Calculated properties

Crystal; Symmetry; Case; Theory; Atomic volume [A^3/atom]
orthorhombic HfZr3N4; Cmmm, no. 65; -; MACE-MPA-0 (machine-learned potential); 12.1
hexagonal V2STe2; P-6m2, no. 187; ferromagnetic order; DFT (PBEsol); 21.3